Simulation summary

Formula; Symmetry; System; Theory; S (undoped, T = 600 K, τ⁻¹ ∝ DOS) [μV K⁻¹]
trigonal CaIr₂P₂; P3₂21; temperature: 600, bands: hse06; Boltzmann transport with scattering in proportion to the density of states (r2SCAN's bands fitted to HSE06's, with spin-orbit coupling); -134